HSE06-D3(BJ)//r²SCAN+rVV10 run on amorphous Al2O3 with 7.2×10¹⁴ OH/cm², reaction ZnEt2 → ZnEt* + Et* (ZnEt2 = diethylzinc), 1.11 nm² cell (remark: not checked against measurements; one patch of a glass that a learned potential made; other bonds change too; the slab has a lower form) finished: reaction energy from the separated reactants to the adsorbed products = -0.32 eV
transition-state theory on optB88-vdW//r²SCAN+rVV10 run on amorphous SiO2 with 4.1×10¹⁴ OH/cm², bis(1-dimethylamino-2-propoxo)nickel adsorbed on a full inhibitor layer of (dimethylamino)trimethylsilane (bound by SiMe3(NMe2) + H* → SiC3H9* + C2H7N; 2.8 per nm²), less one molecule per cell,, 1.45 nm² cell, gas at 10 Pa (remark: not checked against measurements; one patch of a glass that a learned potential made; the slab has a lower form; with estimated vibrations) finished: base-10 logarithm of the equilibrium fractional coverage of the intact adsorbate at 250 °C, without reactions = -4.2
transition-state theory on rev-vdW-DF2//r²SCAN+rVV10 run on bare CoSi2(111), ending in a Si-Co-Si trilayer, MoF6 adsorbed, 1.10 nm² cell, gas at 10 Pa (remark: not checked against measurements; includes a rearrangement of the surface; the adsorbed molecule has a nearly broken bond) finished: base-10 logarithm of the equilibrium fractional coverage of the intact adsorbate at 250 °C, without reactions = 0.0
r²SCAN+rVV10 run on amorphous HfO2 with 6.7×10¹⁴ OH/cm², inhibitor layer of FC6H4NH2 (bound by FC6H4NH2 + OH* → C6H5NF* + H2O), 1.19 nm² cell (remark: this method missed its lab check on layers' densities and losses; one patch of a glass that a learned potential made) finished: ΔE_rxn per added molecule, 0 → 0.8 nm⁻² = 0.23 eV